formula & space group & case & method & WF [eV] \\
\hline
MgLa2N2 & I4/mmm, tetragonal & (101) surface, 10.8 Å slab & HISS+SOC & 2.50 \\